Calculated properties

crystal & space group & system & theory & result \\
\hline
PtAs & P63/mmc & - & LDA+SOC & density of states N(E) averaged over approximately E$_F$ ± 0.4 eV 0.514 states/eV per atom \\
Si$_6$C$_5$Ge & #25 & substitutional gallium on the silicon site (Ga$_{Si}$) (site 2 of 4), x_Ga = 8.33% & PBEsol & density of states N(E) averaged over approximately E$_F$ ± 0.4 eV 0.045 states/eV per atom \\
In$_6$N$_5$P & #156 & substitutional zinc on the indium site (Zn$_{In}$) (site 2 of 6), on 1 of 24 sublattice sites & r2SCAN & density of states N(E) averaged over approximately E$_F$ ± 0.4 eV 0.057 states/eV per atom \\
TaZr$_3$Si$_4$ & #6 & - & r2SCAN & density of states N(E) averaged over approximately E$_F$ ± 0.4 eV 0.338 states/eV per atom \\
Ni$_2$SbTe$_2$ & #194 & neutral vacancy on the tellurium sublattice (V$_{Te}$), cell size N$_{atoms}$ = 30 & r2SCAN+rVV10 & density of states N(E) averaged over approximately E$_F$ ± 0.4 eV 0.512 states/eV per atom \\
La$_3$Sc & #44 & substitutional hafnium on the scandium site (Hf$_{Sc}$), x_Hf = 20% & r2SCAN & density of states N(E) averaged over approximately E$_F$ ± 0.4 eV 1.540 states/eV per atom \\
NbWS$_3$Se & #1 & - & r2SCAN+D3(BJ)-ATM & density of states N(E) averaged over approximately E$_F$ ± 0.4 eV 0.422 states/eV per atom \\
Ni$_4$As$_3$Se$_5$ & #146 & neutral arsenic on the nickel site (As$_{Ni}$) (next to 3 As and 3 Se), cell size N$_{atoms}$ = 24 & PBEsol & density of states N(E) averaged over approximately E$_F$ ± 0.4 eV 0.501 states/eV per atom \\
PtNiSi$_2$ & #26 & neutral platinum on the nickel site (Pt$_{Ni}$), cell size N$_{atoms}$ = 32 & PBEsol & density of states N(E) averaged over approximately E$_F$ ± 0.4 eV 0.264 states/eV per atom \\
ZrTaC$_2$ & #166 & neutral vacancy on the tantalum sublattice (V$_{Ta}$), cell size N$_{atoms}$ = 28 & PBE & density of states N(E) averaged over approximately E$_F$ ± 0.4 eV 0.256 states/eV per atom \\
ReFeAs & #189 & - & PBE & density of states N(E) averaged over approximately E$_F$ ± 0.4 eV 0.794 states/eV per atom; spin polarization P close to the Fermi level 5.25 %; maximum spin magnetic moment on a single atom 0.342 μ_B \\
TaWS$_4$ & #187 & substitutional niobium on the tantalum site (Nb$_{Ta}$), on 1 of 4 sublattice sites & LDA & density of states N(E) averaged over approximately E$_F$ ± 0.4 eV 0.355 states/eV per atom \\